Calculated properties

Task: estimate the r2SCAN+U result for NiTi2O5 (Cmcm, No. 63).
Answer: net magnetic moment μ 0.0 μB per atom